Calculations on Hf2RhAl3 (R-3m, #166) with DFT-r2SCAN yield a unit cell dimension a of 5.252 Å and a unit cell dimension c of 12.54 Å.
Calculations on the point defect Ga_Sb^{0} (site 5 of 6) in InGa4AlSb6 (Pm, #6) (24-atom supercell, elemental reference states) with DFT-r2SCAN yield a defect formation energy of 1.31 eV.